Computed values

orthorhombic ZnBeTe2 [Cmmm, No. 65]
functional: r2SCAN+rVV10
ρ_calc: 5.17 g/cm³
formation energy ΔE_cp relative to the most competing phases: 83 meV atom⁻¹
cohesive energy per atom: 3.06 eV/atom

orthorhombic Zr2I3Br [Pmn21, No. 31]
functional: r2SCAN+rVV10
shear modulus: 13 GPa
Young's modulus: 34 GPa

(001)-oriented tetragonal KLi2BaNb2As4 surface [P-4m2, No. 115]
functional: r²SCAN
surface energy per unit area: 0.32 J/m²

cubic AcNiO3 [Pm-3m, No. 221]
functional: r²SCAN
shear modulus: 112 GPa
Young's modulus: 281 GPa